| Compound | Space group | Theory | Result |
|---|---|---|---|
| RaNa2SiS4 | I-42m | r²SCAN+D3(BJ) | formation enthalpy -1.6 eV atom⁻¹ |
| SrSn2Sb2 | C2/m | vdW-DF-cx | cell volume per atom 32 Å³/atom |
| BeBa2N2 | I4/mmm | PBEsol | lowest zone-center optical phonon frequency (negative if imaginary) 66.23 1/cm |
| Ge3SSeTe4 | P3m1 | HISS | calculated electronic band gap 0.0 eV |
| Pb2Si3C4Ge | I-4m2 | PBEsol | lowest zone-center optical phonon frequency (negative if imaginary) 65.59 1/cm |
| SnIrHfLi | F-43m | PBEsol | formation enthalpy -0.8 eV atom⁻¹ |
| PtNi | R-3m | EAM (force field) | cell volume per atom 13 Å³/atom |
| ZnSc2Mg | Fm-3m | HSE03 | calculated electronic band gap 0.0 eV |